According to HSE06 hybrid DFT, Zr4S7Te (R3m, No. 160) has a calculated electronic band gap of 0.76 eV.
According to DFT (PBEsol), SnPdAg (R-3m, No. 166) (remark: without LO-TO splitting) has an ω_max(Γ) of 214 cm-1.
According to HSE06+D3(BJ), Zr2HfS2Se4 (P3m1, No. 156) (+0.75% biaxial strain parallel to (0001)) has an average volume per atom of 23.2 Å³ per atom.
At the HSE06 hybrid DFT level, AlCu3 (Pmm2, No. 25) (remark: doubtful: it includes the strain energy of another functional's geometry) shows a formation energy per atom of -0.15 eV/atom. When AlCu3 (phase not stated) is measured, the formation enthalpy is -16.8 kcal/mol (298 K).
According to DFT (PBEsol), alpha-Hf (+0.5% biaxial strain parallel to (10-10)) (remark: without LO-TO splitting) has an ω_max(Γ) of 101 cm-1.
At the HSE06 hybrid DFT level, Mg2GeSn (I4/mmm, No. 139) shows a formation energy per atom of -0.05 eV/atom.
At the DFT (PBEsol) level, Sn3Ge5 (Cm, No. 8) shows an average volume per atom of 27.1 Å³ per atom.
According to DFT (PBEsol), Na2LiLu3S6 (C2/m) has a calculated electronic band gap of 2.02 eV.
According to optB88-vdW, Zn6Au2CuNb3 (Cmmm, No. 65) has a mean density of states in a window of roughly ±0.4 eV centred on EF of 0.412 states/eV per atom and an enthalpy of mixing ΔH_mix from the P4/mmm end members NbCuZn2 and NbAuZn2 of -4.404 meV/atom.
At the HSE06 hybrid DFT level, Sc3C2 (R-3m, No. 166) shows a formation energy per atom of -0.60 eV/atom.
According to MACE-MPA-0 (machine-learned potential), V2AlC MAX phase (P63/mmc) (-1% biaxial strain in the (11-20) plane) (remark: without LO-TO splitting) has an ω_max(Γ) of 538 cm-1.
At the DFT (PBEsol) level, Sc3CuO6 (P-1) (+3% biaxial strain in the (010) plane, other dimensions held) (remark: without LO-TO splitting) shows an ω_max(Γ) of 631 cm-1.
According to PBEsol+SOC, HfGe5N8 (F-43m) (remark: doubtful: it includes the strain energy of another functional's geometry) has an enthalpy of mixing ΔH_mix from the Fd-3m end members Ge3N4 and Hf3N4 of 82.09 meV/atom.
At the TM level, Al2AsSb (P3m1, No. 156) (-1% biaxial strain parallel to (0001)) shows an average volume per atom of 25.3 Å³ per atom.
At the DFT (PBEsol) level, Be4CdS2Se3 (Imm2, No. 44) (+1.5% [010] uniaxial strain) (remark: without LO-TO splitting) shows an ω_max(Γ) of 590 cm-1.
At the DFT (PBEsol) level, Ca2YAuO6 (Fm-3m) shows a softest optical mode frequency at q = 0 (negative if unstable) of -223.7 cm-1, an orientationally averaged electronic relative permittivity εr,∞ of 5.305, a directionally averaged long-wavelength refractive index of 2.303 and a ne − no of 0.000.